Simulation summary

* amorphous Si90C10 at 2.368 g/cm³: r²SCAN+rVV10 (remark: a learned potential made the glass; this method failed its lab check; its conductivities tend to be low) Allen-Feldman thermal conductivity at 300 K 0.792 W/(m K), thermal diffusivity at 300 K 0.458 mm²/s
* amorphous Ta63Hf37 oxide: r²SCAN+rVV10 (remark: a learned potential made the glass; this method failed its lab check; its conductivities tend to be low) Allen-Feldman thermal conductivity at 300 K 0.710 W/(m K), thermal diffusivity at 300 K 0.308 mm²/s
* amorphous C42H29Si29 at 2.321 g/cm³: r²SCAN+rVV10 (remark: a learned potential made the glass; this method failed its lab check; its conductivities tend to be low) Allen-Feldman thermal conductivity at 300 K 0.965 W/(m K), thermal diffusivity at 300 K 0.492 mm²/s
* a-Y15.5Zn14.7Si10.6O59.2: r²SCAN+rVV10 (remark: a learned potential made the glass; this method failed its lab check; its conductivities tend to be low) Allen-Feldman thermal conductivity at 300 K 0.749 W/(m K), thermal diffusivity at 300 K 0.321 mm²/s
* amorphous Sb21In20Ge6Se53: r²SCAN+rVV10 (remark: a learned potential made the glass; this method failed its lab check; its conductivities tend to be low) Allen-Feldman thermal conductivity at 300 K 0.205 W/(m K), thermal diffusivity at 300 K 0.148 mm²/s
* a-Zn32.7Hf8.5In3.6O55.2: r²SCAN+rVV10 (remark: a learned potential made the glass; this method failed its lab check; its conductivities tend to be low) Allen-Feldman thermal conductivity at 300 K 0.753 W/(m K), thermal diffusivity at 300 K 0.283 mm²/s
* a-Ta15.8La9.5Nb3.5Ti2.9O68.3: r²SCAN+rVV10 (remark: a learned potential made the glass; this method failed its lab check; its conductivities tend to be low) Allen-Feldman thermal conductivity at 300 K 0.689 W/(m K), thermal diffusivity at 300 K 0.310 mm²/s
* a-Ge10.7Ti8.8Si7.8Ta5.2O67.5: r²SCAN+rVV10 (remark: a learned potential made the glass; this method failed its lab check; its conductivities tend to be low) Allen-Feldman thermal conductivity at 300 K 0.641 W/(m K), thermal diffusivity at 300 K 0.333 mm²/s
* a-Sn10.6In10.3Ga9.5Si6.2O63.4: r²SCAN+rVV10 (remark: a learned potential made the glass; this method failed its lab check; its conductivities tend to be low) Allen-Feldman thermal conductivity at 300 K 0.676 W/(m K), thermal diffusivity at 300 K 0.290 mm²/s
* a-Nb14.6Ta14O71.4: r²SCAN+rVV10 (remark: a learned potential made the glass; this method failed its lab check; its conductivities tend to be low) Allen-Feldman thermal conductivity at 300 K 0.689 W/(m K), thermal diffusivity at 300 K 0.327 mm²/s
* amorphous gallium-tellurium-selenium (23 at.% Ga, 7 at.% Te and 70 at.% Se): r²SCAN+rVV10 (remark: a learned potential made the glass; this method failed its lab check; its conductivities tend to be low) Allen-Feldman thermal conductivity at 300 K 0.155 W/(m K), thermal diffusivity at 300 K 0.113 mm²/s
* amorphous Sb52Te48: r²SCAN+rVV10 (remark: a learned potential made the glass; this method failed its lab check; its conductivities tend to be low) Allen-Feldman thermal conductivity at 300 K 0.169 W/(m K), thermal diffusivity at 300 K 0.144 mm²/s
* a-Y19.8Hf16.8O63.4: r²SCAN+rVV10 (remark: a learned potential made the glass; this method failed its lab check; its conductivities tend to be low) Allen-Feldman thermal conductivity at 300 K 0.844 W/(m K), thermal diffusivity at 300 K 0.352 mm²/s
* a-In31.4O59.5Sn3.2Zn5.9: r²SCAN+rVV10 (remark: a learned potential made the glass; this method failed its lab check; its conductivities tend to be low) Allen-Feldman thermal conductivity at 300 K 0.820 W/(m K), thermal diffusivity at 300 K 0.322 mm²/s
* a-W13.2Pb11.8Te7.9O67.1: r²SCAN+rVV10 (remark: a learned potential made the glass; this method failed its lab check; its conductivities tend to be low) Allen-Feldman thermal conductivity at 300 K 0.398 W/(m K), thermal diffusivity at 300 K 0.202 mm²/s
* a-Sn26.7Hf6.7O66.7: r²SCAN+rVV10 (remark: a learned potential made the glass; this method failed its lab check; its conductivities tend to be low) Allen-Feldman thermal conductivity at 300 K 0.806 W/(m K), thermal diffusivity at 300 K 0.327 mm²/s
* a-Hf26.4Sc14.2O29.7N29.7: r²SCAN+rVV10 (remark: a learned potential made the glass; this method failed its lab check; its conductivities tend to be low) Allen-Feldman thermal conductivity at 300 K 0.813 W/(m K), thermal diffusivity at 300 K 0.331 mm²/s
* amorphous Na34Si34Al32 oxide: r²SCAN+rVV10 (remark: a learned potential made the glass; this method failed its lab check; its conductivities tend to be low) Allen-Feldman thermal conductivity at 300 K 0.867 W/(m K), thermal diffusivity at 300 K 0.426 mm²/s
* a-Al34.6Ba5.5Sr5.5O37.6N16.9: r²SCAN+rVV10 (remark: a learned potential made the glass; this method failed its lab check; its conductivities tend to be low) Allen-Feldman thermal conductivity at 300 K 0.877 W/(m K), thermal diffusivity at 300 K 0.417 mm²/s
* a-Sn23.7Si9.7O66.7: r²SCAN+rVV10 (remark: a learned potential made the glass; this method failed its lab check; its conductivities tend to be low) Allen-Feldman thermal conductivity at 300 K 0.636 W/(m K), thermal diffusivity at 300 K 0.288 mm²/s
* a-SiCN0.381 (mass density 2.716 g cm⁻³): r²SCAN+rVV10 (remark: a learned potential made the glass; this method failed its lab check; its conductivities tend to be low) Allen-Feldman thermal conductivity at 300 K 1.28 W/(m K), thermal diffusivity at 300 K 0.630 mm²/s
* a-Hf33.7Al2.9O46.2N17.1: r²SCAN+rVV10 (remark: a learned potential made the glass; this method failed its lab check; its conductivities tend to be low) Allen-Feldman thermal conductivity at 300 K 0.813 W/(m K), thermal diffusivity at 300 K 0.324 mm²/s
* a-Al13.3Mg12.4Si12Zr6.6O27.8N27.8: r²SCAN+rVV10 (remark: a learned potential made the glass; this method failed its lab check; its conductivities tend to be low) Allen-Feldman thermal conductivity at 300 K 1.13 W/(m K), thermal diffusivity at 300 K 0.496 mm²/s
* a-Al30.8Hf6.8Sr2.4O55.8N4.2: r²SCAN+rVV10 (remark: a learned potential made the glass; this method failed its lab check; its conductivities tend to be low) Allen-Feldman thermal conductivity at 300 K 1.03 W/(m K), thermal diffusivity at 300 K 0.432 mm²/s